Calculations on L12 Ir3Zr (Pm-3m) with HSE06 yield a calculated band gap of 0.0 eV.
Calculations on PbSn2Mg2Te5 (I4mm) (+3% uniaxial strain along [110], other dimensions held) with PBEsol yield a calculated band gap of 0.4 eV.
Calculations on monoclinic ordered BiInSe2Te0.25S0.75 (Pm) with r2SCAN0 yield a calculated band gap of 1.7 eV.
With PBEsol, we obtain for Nd2Ru2Al (Immm) (at 5 GPa) a calculated band gap of 0.0 eV.
With M05-2X, we obtain for tetragonal ordered CaZr0.5Ti0.5N2 (P4mm) a calculated band gap of 4.8 eV.
With HSEsol, we obtain for trigonal Ni12Si7Zr2 (P-3) (-1.2% biaxial strain in the (11-20) plane) a calculated band gap of 0.0 eV.
Calculations on Mo3WTe8 (Imm2) (-0.8% uniaxial strain along [100]) with LDA yield a calculated band gap of 0.7 eV.
Calculations on monoclinic Cl2H4MnO2 (C2/m) with HSE06 (remark: not the ground state) yield a calculated band gap of 5.1 eV.
With PBEsol, we obtain for tetragonal MoNTa (P4/nmm) a calculated band gap of 0.0 eV.
With HSE06, we obtain for monoclinic ordered In0.75Al0.25Sb (P2/m) (+1.2% shear strain between [100] and [010]) a calculated band gap of 0.0 eV.
With HSE06, we obtain for monoclinic CuMoP2Se6 (C2/c) a calculated band gap of 1.2 eV.
Calculations on Ba2Ru2AsPF2 (Imma) (+1.5% shear strain between [100] and [001]) with HSE06 yield a calculated band gap of 0.0 eV.
Calculations on monoclinic AlGaInSb3 (Pm) with HSE06 yield a calculated band gap of 0.0 eV.
With M05, we obtain for monoclinic ordered PbAgBiSe1.5S1.5 (Pm) a calculated band gap of 2.3 eV.
Calculations on Au4InSb3 (Cmmm) (-0.75% biaxial strain in the (010) plane) with PBEsol yield a calculated band gap of 0.0 eV.
Calculations on Ga5NP4 (Imm2) (on the lattice of Ga5NAs4) with HSE06 yield a calculated band gap of 0.8 eV.